## As4Se4BrClI2, ultrathin sheet, +2.25% uniaxial strain along a shortest lattice vector, other dimensions held
TPSS results
hole mass (harmonic mean over directions): 1.116 m_e